Calculated properties

## Rb4PtAs2 in R-3m
LDA results
atomic volume: 35.8 Å^3/atom

## HfZr3P4 in P-6m2, P-6m2 atomic arrangement with 15% mixed pairs
PBEsol results
average DOS within approximately ±0.4 eV of the Fermi level: 0.290 states/eV per atom
E − E(P-3m1 ordering): -0.220 meV atom⁻¹

## TiNbRh6In4 in Cmmm
SevenNet-l3i5 (machine-learned potential) results
E − E(I4/mmm ordering): -1.033 meV atom⁻¹

## SrGaSiH in P3m1
SOGGA results
remark: doubtful: the differences between the cells may be largely numerical noise or rounding; without LO-TO splitting
maximum zone-center phonon frequency (no LO-TO splitting): 1098 cm-1

## Bi2Sn3As6 in R3m
rSCAN results
remark: doubtful: it includes the strain energy of another functional's geometry
ΔEf: 0.00 eV/atom

## Ag4Au4Al in Cm, +1% equibiaxial strain in (001)
r2SCAN results
a-axis lattice constant: 12.27 Å
b: 4.187 Å
lattice parameter c: 8.595 Å
mass density: 13.38 g/cm³
average nearest-neighbor distance: 2.796 Å
shortest Ag nearest-neighbour distance: 2.782 Å

## MnNiSeS in Pmm2
rSCAN results
average DOS within approximately ±0.2 eV of the Fermi level: 0.485 states/eV per atom
mean carrier speed at the Fermi energy: 3.367 10⁵ m/s

## LuAg2 in P6/mmm
r²SCAN+SOC results
ΔEf: -0.21 eV/atom

## C20H28Br2O4 in P21/c, at 2 GPa
rVV10 results
remark: doubtful
directionally averaged hole effective mass (harmonic mean): 3.486 m₀

## PtV2S6 in C2/m
LDA results
calculated band-gap energy: 0.00 eV

## BaSrMgS2I2 in Cmcm
PBEsol results
atomic volume: 29.7 Å^3/atom

## SbTiO3 in R3m
MACE-MPA-0 (machine-learned potential) results
bulk modulus B: 95 GPa